ωB97M-V//PBE0-D3(BJ) gives the gas-phase reaction Sn(NMe2)4 + HF → SnF(NMe2)3 + HNMe2 (remark: not checked against measurements; the reactants first form a complex; the barrier from the reactants' complex may be much higher) an enthalpy of activation at 298 K (one step, relative to separated reactants) of -55.1 kJ/mol, a ΔG‡ (298 K, 1 bar), one step, relative to separated reactants of -14 kJ/mol, a ΔG‡ (500 K, 1 bar), one step, relative to separated reactants of 14 kJ/mol and a ΔG‡ (700 K, 1 bar), one step, relative to separated reactants of 42 kJ/mol.

PW6B95-D3(BJ)//ωB97X-D3(BJ) predicts that the gas-phase reaction CH3CH2SH + SiH(NH2)3 → H2 + Si(NH2)3(SCH2CH3) (second reactant: a molecular model of a hydride on nitride; surface modeled: silicon nitride) (remark: not checked against measurements) has an enthalpy of activation at 298 K (singlet pathway, from separated reactants) of 143.9 kJ/mol.

r2SCAN-D4//ωB97X-D3(BJ) gives gas-phase ligand exchange between SiHCl₃ and SiH₃N(CH₃)₂ to form SiHCl₂N(CH₃)₂ and SiH₃Cl (remark: not checked against measurements; part of the path wasn't followed, so the barrier may be higher) an enthalpy of activation at 298 K (singlet pathway, from separated reactants) of 48.4 kJ/mol.

r2SCAN-D4//ωB97X-D3(BJ) predicts that the formation of MoH(NH₂)Cl₄ from MoCl₄ and NH₃ by gas-phase oxidative addition (remark: the same calculation in ωB97M-V missed its lab check on activation energies) has a ΔH‡ (298 K, triplet path, vs. separated reactants) of 222.1 kJ/mol.

r2SCAN-D4//ωB97X-D3(BJ) gives the gas-phase abstraction WF5 + H → WF4 + HF (remark: the same calculation in ωB97M-V missed its lab check on activation energies; spin-contaminated; strong spin-orbit coupling is left out) an enthalpy of activation at 298 K (singlet pathway, from separated reactants) of 29.9 kJ/mol.

ωB97M-V//PBE0-D3(BJ) predicts that the gas-phase reaction Ag(Me-amd) + H2O → Ag(OH) + HMe-amd (Me-amd: N,N'-dimethylacetamidinato) (remark: not checked against measurements; the saddle lies below the separated products; the reactants first form a complex; the barrier from the reactants' complex may be much higher) has an enthalpy of activation at 298 K (one step, relative to separated reactants) of -63.0 kJ/mol, a ΔG‡ (298 K, 1 bar), one step, relative to separated reactants of -16 kJ/mol, a ΔG‡ (500 K, 1 bar), one step, relative to separated reactants of 17 kJ/mol and a ΔG‡ (700 K, 1 bar), one step, relative to separated reactants of 50 kJ/mol.

PBE0-D3(BJ)//ωB97X-D3(BJ) gives the gas-phase reaction Al(CH3)3 + cyclo[OSiH2OSiH2OSiH2] → Al(OSiH2OSiH2OSiH2CH3)(CH3)2 (second reactant: a molecular model of a siloxane ring of three Si; surface modeled: silica) (remark: not checked against measurements) an enthalpy of activation at 298 K (singlet pathway, from separated reactants) of 14.3 kJ/mol.

r2SCAN-D4//ωB97X-D3(BJ) predicts that the gas-phase abstraction Rh(acac)(cod) + H → Rh(CH3C(O)CHC(CH2)O)(cod) + H2 (acac: acetylacetonate, cod: 1,5-cyclooctadiene) (remark: the same calculation in ωB97M-V missed its lab check on activation energies) has a Δ‡H at 298 K (doublet PES, referenced to separated reactants) of -3.6 kJ/mol.

ωB97M-V//PBE0-D3(BJ) gives the gas-phase reaction ZnH(NH2) → Zn + NH3 (remark: not checked against measurements; spin-contaminated) a one-step enthalpic barrier at 298 K of 281.7 kJ/mol, a one-step Gibbs energy of the transition state relative to the reactants at 298 K and 1 bar of 281 kJ/mol, a one-step Gibbs energy of the transition state relative to the reactants at 500 K and 1 bar of 280 kJ/mol and a one-step Gibbs energy of the transition state relative to the reactants at 700 K and 1 bar of 280 kJ/mol.

PBE0-D3(BJ)//ωB97X-D3(BJ) predicts that the gas-phase reaction TiF₄ + CH₃OH → Ti(CH₃O)F₃ + HF (remark: the same calculation in ωB97M-V missed its lab check on activation energies; the saddle lies below the separated products) has an enthalpy of activation at 298 K (singlet pathway, from separated reactants) of 15.0 kJ/mol.

ωB97M(2)//PBE0-D3(BJ) gives the gas-phase reaction InH2(OEt) → InH + EtOH (remark: not checked against measurements) a one-step enthalpic barrier at 298 K of 185.0 kJ/mol.

ωB97M(2)//PBE0-D3(BJ) predicts that the gas-phase reaction Ti(CH3)2Cp2 → TiCp2 + C2H6 (remark: the same calculation in ωB97M-V missed its lab check on main-group barriers; the products need a change of spin) has an enthalpy barrier at 298 K for one step of 156.4 kJ/mol.

ωB97M(2)//PBE0-D3(BJ) predicts that the gas-phase reaction SiH3N(C(CH3)(NCH3))(CH3) → SiHN(C(CH3)(NCH3))(CH3) + H2 (remark: the same calculation in ωB97M-V missed its lab check on main-group barriers) has an enthalpy barrier at 298 K for one step of 245.6 kJ/mol.

PBE0-D3(BJ)//ωB97X-D3(BJ) predicts that the gas-phase silylation reaction SiH₃I + SiH₄ → Si₂H₆ + HI (remark: not checked against measurements) has an enthalpy of activation at 298 K (singlet pathway, from separated reactants) of 189.4 kJ/mol.

r2SCAN-D4//ωB97X-D3(BJ) gives the ligand-exchange reaction Si(CH₃)₃(N(CH₃)₂) + BH₃ → SiH(CH₃)₂(N(CH₃)₂) + BH₂CH₃ in the gas phase (remark: not checked against measurements) an enthalpy of activation at 298 K (singlet pathway, from separated reactants) of 23.5 kJ/mol.

r2SCAN-D4//ωB97X-D3(BJ) gives the gas-phase protolysis MoOCl4 + CH3CH(CH3)OH → MoO(CH3CH(CH3)O)Cl3 + HCl (remark: the same calculation in ωB97M-V missed its lab check on activation energies) an enthalpy of activation at 298 K (singlet pathway, from separated reactants) of -18.4 kJ/mol.

ωB97M(2)//PBE0-D3(BJ) predicts that the gas-phase reaction POCl3 + H2O → POCl2(OH) + HCl (remark: not checked against measurements; the barrier from the reactants' complex may be much higher) has an enthalpy of activation at 298 K (one step, relative to separated reactants) of 157.9 kJ/mol.

CCSD(T)//PBE0-D3(BJ) gives the gas-phase reaction P(iPr)3 → PH(iPr)2 + propene (remark: not checked against measurements) a one-step enthalpic barrier at 298 K of 297.3 kJ/mol.

ωB97M(2)//PBE0-D3(BJ) gives the gas-phase reaction La(tBu)3 → LaH(tBu)2 + Me2C=CH2 (remark: not checked against measurements; the saddle lies below the separated products) a one-step enthalpic barrier at 298 K of 48.3 kJ/mol.

CCSD(T)//ωB97X-D3(BJ) predicts that gas-phase ligand exchange between Nb(CH₃)₃Cl₂ and AlH₃ to form NbH(CH₃)₂Cl₂ and AlH₂(CH₃) (remark: not checked against measurements; the saddle lies below the separated products; its basis overbinds saddles with such heavy atoms, so the barrier is probably too low) has an enthalpy of activation at 298 K (singlet pathway, from separated reactants) of -57.0 kJ/mol.

ωB97M-V//PBE0-D3(BJ) predicts that the gas-phase reaction InCp3 + H2O → InCp2(OH) + CpH (remark: not checked against measurements; the saddle lies below the separated products; the barrier from the reactants' complex may be much higher) has an enthalpy of activation at 298 K (one step, relative to separated reactants) of 15.2 kJ/mol, a ΔG‡ (298 K, 1 bar), one step, relative to separated reactants of 69 kJ/mol, a ΔG‡ (500 K, 1 bar), one step, relative to separated reactants of 106 kJ/mol and a ΔG‡ (700 K, 1 bar), one step, relative to separated reactants of 142 kJ/mol.

CCSD(T)//PBE0-D3(BJ) predicts that the gas-phase reaction Sc(NMe2)3 → ScH(NMe2)2 + MeN=CH2 (remark: not checked against measurements; the saddle lies below the separated products) has a one-step enthalpic barrier at 298 K of 109.5 kJ/mol.

PW6B95-D3(BJ)//ωB97X-D3(BJ) (ωB97X-V for some structures) predicts that the gas-phase reaction MoOF4 + SiF(OSiH3)3 → Mo(OSi(OSiH3)3)F5 (second reactant: a molecular model of a fluoride; surface modeled: silica) (remark: not checked against measurements) has an enthalpy of activation at 298 K (singlet pathway, from separated reactants) of 111.3 kJ/mol.

PBE0-D3(BJ)//ωB97X-D3(BJ) gives the formation of IrH(NH₂)Cl(CO)₂ from IrCl(CO)₂ and NH₃ by gas-phase oxidative addition (remark: the same calculation in ωB97M-V missed its lab check on activation energies) an enthalpy of activation at 298 K (singlet pathway, from separated reactants) of 8.4 kJ/mol.